Calculated properties

HfNbN2 (Ama2, #40) | PW91 (remark: doubtful: it includes the strain energy of another functional's geometry) | formation enthalpy: -1.41 eV per atom
ordered Ge0.9375Si0.0625 (Pm, #6), -4.5% axial strain along [010] at fixed cross-section | GFN1-xTB (tight binding) | elastic strain energy: 19.70 meV atom⁻¹ | tension-positive uniaxial stress: -5.945 GPa
InGa2As3 (I-4m2), +0.8% biaxial strain in the (001) plane | GFN1-xTB (tight binding) | volume: 24.7 Å^3/atom
InNbO4 (Cmmm) | PBEsol0 | calculated energy gap: 4.28 eV
CsAuO2 (P63/mmc, #194) | MACE-MPA-0 (machine-learned potential) | lowest Γ-point phonon frequency excluding acoustic modes (imaginary reported as negative): -158.9 cm⁻¹
ordered In0.25Ga0.25Al0.5N (Cm, #8), (001) plane strained biaxially by -1.6% | GGA-PBE | length of lattice vector a: 11.76 angstrom | lattice constant b: 3.200 angstrom | c lattice constant: 5.686 angstrom | mass density: 5.126 g/cm3 | avg. NN distance r_NN: 1.931 angstrom | min. Al–1NN distance: 1.868 angstrom
Ge2SbAlTe5 (P3m1, #156) | DFT-LDA | volume: 27.2 Å^3/atom
Ag2GaSn (P-6m2) | GGA-PBE | density of states within about 0.2 eV of the Fermi energy: 0.380 states/eV per atom
BaTiGe (P4/nmm, #129) | GGA-PBE | formation enthalpy: -0.44 eV per atom
YLuScAlO6 (R3, #146) | MACE-MPA-0 (machine-learned potential) | Hill shear modulus: 77.19 GPa | VRH Young's modulus: 200.8 GPa | single-crystal elastic constant C11: 302.3 GPa | single-crystal elastic constant C12: 144.2 GPa | single-crystal elastic constant C13: 103.3 GPa | single-crystal elastic constant C33: 230.3 GPa
cubic perovskite cesium lead bromide | GGA-PBEsol | calculated energy gap: 1.42 eV
ordered Ba0.75Sr0.25CrO3 (Pmmm, #47) | PBE+U | magnetization M: 0.40 μ_B/atom
B20 CoSi (P213), +3.6% biaxial strain in the (001) plane | GFN1-xTB (tight binding) | lowest Γ-point phonon frequency excluding acoustic modes (imaginary reported as negative): 139.9 cm⁻¹
Ga7AsSb6 (R3m, #160) | PW91 (remark: doubtful: it includes the strain energy of another functional's geometry) | formation enthalpy: -0.17 eV per atom
Mn2Cu3 (C2/m, #12), (001) plane strained biaxially by +3% | MACE-MPA-0 (machine-learned potential) | volume: 13.0 Å^3/atom
Pb2SrCl6 (I4/mmm, #139) | GGA-PBE | calculated min. direct gap: 2.026 eV